Computed values

We ran optB86b-vdW on SnBeHf [P-6m2, hexagonal] and found that its crystal density is 9.76 g cm⁻³, its energy relative to competing phases is 184 meV atom⁻¹ and its DOS(E_F) is 0.13 per eV per atom. We ran r²SCAN on cubic BaZrO3 [Pm-3m] and found that its crystal density is 6.18 g cm⁻³, its energy relative to competing phases is -52 meV atom⁻¹ and its cohesive energy is 6.85 eV per atom. When it is measured, the density is 6.26 g/cm³ (cubic, theoretical density). We ran r²SCAN on Na4Al3Ge3O12Br [P-43n] and found that its crystal density is 2.93 g cm⁻³, its energy relative to competing phases is -15 meV atom⁻¹ and its cohesive energy is 5.10 eV per atom. We ran r²SCAN+rVV10 on PdIn [P6/mmm] and found that its crystal density is 9.17 g cm⁻³, its energy relative to competing phases is 45 meV atom⁻¹, its cohesive energy is 4.09 eV per atom and its DOS(E_F) is 0.38 per eV per atom.